Simulation summary

hexagonal ScRuSi(101̄0) surface, 5.9 Å film / HISS+SOC / density of states within about 0.2 eV of the Fermi level 0.451 states/eV per atom
CaYPt2 (space group Amm2), (110) surface, 10.0 Å film / r²SCAN+SOC / density of states within about 0.2 eV of the Fermi level 0.476 states/eV per atom
Rh₂Co₅Ni(112̄0) surface (space group No. 160), 3.8 Å film / DFT-PBEsol / density of states within about 0.2 eV of the Fermi level 1.499 states/eV per atom / spin polarisation near the Fermi level -54.55 % / largest spin moment on one atom 1.992 μB
Mg₂LaPd(0 0 1) surface (space group No. 63), 12.4 Å film / optB88-vdW / density of states within about 0.2 eV of the Fermi level 0.498 states/eV per atom